First-principles data

* SiH2Cl2 on Co/Si-terminated CoSi(100) with preadsorbed acac (2.6 nm⁻²), 1.56 nm² cell, acac: acetylacetonate: optB88-vdW//rev-vdW-DF2 (remark: the same calculation in rev-vdW-DF2 missed its lab check on clean surfaces; it may split as it lands) Ead (negative = bound) -0.66 eV
* α-cristobalite SiO2(101) with a single-silanol density of 4.9 nm⁻², reaction O-SiH2(NHtBu)* + MeOH → O-SiH2(OMe)* + tBuNH2 (co-reactant's ligand exchange; following O-H* + SiH2(NHtBu)2 → O-SiH2(NHtBu)* + tBuNH2; the grafted Si is bonded to one O of the surface), in-plane supercell area of 1.63 nm²: r2SCAN+rVV10 (remark: this method missed its lab check on barriers; a higher saddle may lie on the way; the by-product is still bonded; the saddle covers only part of the step) reverse energy barrier from the product state before desorption 0.15 eV
* TaSi2 [P6222], Zr on Ta's site: r²SCAN (remark: not checked against measurements) Zr impurity formation energy, referenced to bulk Zr and bulk Ta -0.08 eV
* amorphous ternary oxide containing indium and gallium in a mole ratio of 1 to 5, In atom (with a share of the trapped electrons; neighbours O at 2.11, 2.18, 2.22 and 2.47 Å; nearest metal Ga at 2.68 Å; 3.66 Å from the defect) at interstitial H (charge -1; as a hydroxyl; nearest metals Ga at 2.2 Å, Ga at 2.3 Å, Ga at 2.3 Å, Ga at 2.6 Å and Ga at 2.7 Å): r2SCAN ΔSCF (remark: not checked against measurements; a learned potential made the glass; metals trap two of the electrons, and in HSE06 such forms are almost never as stable as charge +1; includes a lasting rearrangement of the glass; without the cell's charged background, about 0.2 eV higher per unit of positive charge) In 3d core-level shift (CLS) from the mean In binding energy in the pristine film -0.37 eV
* baddeleyite (zirconia), Nb-on-Zr substitution next to a missing O atom, charge -2, spin 1/2, on the O site with 4 Zr at a mean 2.21 Å, about C1 symmetry, nucleus: Zr with 6 O at 2.02 to 2.35 Å, 3.13 Å from the atom with the most spin: HSE (remark: hardly checked against measurements for such a metal; the isotropic part is numerically unsure by about 3 MHz; the isotropic part lacks core polarization) isotropic hyperfine parameter a for zirconium-91 8.22 MHz
* amorphous InGaZnO_x (In/Ga/Zn molar ratio 10/1/1), O atom (bonded to 3 In at 2.09 to 2.23 Å), no defects, quench #6: LAK on r2SCAN geometries (remark: such values missed their lab check; a learned potential made the glass) ¹⁷O quadrupolar coupling constant C_Q 4.90 MHz
* bare (100) facet of MgO, band of the antisymmetric deformation of CH3 bonded to Si (mixed with the antisymmetric deformation of CH3 bonded to N; 3 modes per cell) at the reacting site after the step SiMe3(NMe2) → SiMe3* + NMe2*, in-plane cell area of 1.4 nm²: HSE06-D3(BJ) (remark: such values missed their lab check in r2SCAN+rVV10; the product may have lower forms) intensity-weighted average harmonic wavenumber 1437 cm^-1
* adsorbed CH3NH → adsorbed CH2NH + adsorbed H on θ-CuAl2(101) with Al/Cu termination: r2SCAN+rVV10//rev-vdW-DF2 (remark: the same calculation in rev-vdW-DF2 missed its lab check) activation barrier relative to the adsorbed reactant 1.55 eV
* indium phosphide (InP) [F-43m], ordered Sn-for-In substitution (1 per 8 In sites), cell formula In7SnP8, SG F-43m, charge 0, shear plane (111), shear direction [11-2], other σij = 0: HSE06 on r2SCAN geometries (remark: not checked against measurements; a rough estimate, from a coarse k-mesh; another distortion may set in much earlier; earlier instabilities weren't tested) ideal shear strength τ_max (estimated at the strain where the r2SCAN stress peaks) 3.98 GPa
* aqueous conversion of [Hg(NO3)2(H2O)4] (distorted octahedral, singlet, ligand bound by 2 O) to [Hg(NO3)2(H2O)2] (seesaw, singlet, ligand bound by 2 O), balanced by liquid water; ligand, in any protonation state: nitrate: r2SCAN-D4/SMD//B3LYP-D4 with no outer waters (remark: not checked against measurements) ΔG° at 25 °C -9.3 kJ/mol
* product complex for the gas-phase ligand-exchange reaction BH(CH3)2 + AlH3 → BH2CH3 + AlH2(CH3), spin multiplicity 1: ωB97X-D3(BJ) MBO(H–Al) for the additional bond between reactants 1 and 2 0.44, sum of Hirshfeld atomic charges Σq over the fragment from reactant 1 -0.27 e
* HfZrO4 [P-1], K on Zr's site, an ordered alloy: r²SCAN (remark: this charge state isn't settled) net atomic charge of K from Bader analysis, defect charge state +1 0.83 e, net atomic charge of K from Bader analysis, defect charge state -1 0.80 e, net atomic charge of K from Bader analysis, defect charge state -3 0.78 e
* O diffusion along the Σ5(310)[001] STGB in fcc Ag: RPBE (remark: the same calculation in r2SCAN missed its lab check) energy of substitutional O relative to the lowest-energy O configuration there 0.30 eV, energy of interstitial O above the most favourable O configuration there 0.00 eV
* amorphous In-Ga-Zn oxide (In:Ga:Zn = 3:2:1), O atom (neighbours Ga at 1.85 Å (which has 4 O), In at 2.21 Å (5 O), In at 2.28 Å (6 O), In at 2.32 Å (6 O)), defect-free, quenched sample 2, 1 eV broadening, energy scale calibrated to ZnO's measured peak: r2SCAN with a full core hole (remark: such values missed their lab check; a learned potential made the glass) O K-edge absorption onset at a cross section of 0.25 Mb 532.32 eV, intensity-weighted mean energy of the O K-edge absorption (528–548 eV) 538.28 eV, photon energy of the 1st of 3 absorption maxima at the oxygen K edge 534.0 eV, O K-edge XAS peak position (peak 2 of 3) 536.2 eV, energy of the 3rd of 3 peaks in the O K-edge XAS spectrum 538.4 eV
* sellaite (magnesium fluoride), Se-on-F substitution: r2SCAN with HSE06 band edges (remark: such peaks were too low in GaN; this method missed its lab check on levels) peak photon energy emitted if hole capture by the -1 charge state is radiative 3.84 eV
* gaseous InHEt, name: ethylhydridoindium: G0W0@ωB97X-D3(BJ)//ωB97X-D3(BJ) (remark: not checked against measurements) IE of occupied level 1, numbered from the top with degenerate levels merged 7.2 eV, IE of occupied level 2, numbered from the top with degenerate levels merged 9.1 eV, IE of occupied level 3, numbered from the top with degenerate levels merged 9.7 eV, IE of occupied level 4, numbered from the top with degenerate levels merged 12.4 eV, IE of occupied level 5, numbered from the top with degenerate levels merged 12.6 eV, IE of occupied level 6, numbered from the top with degenerate levels merged 13.1 eV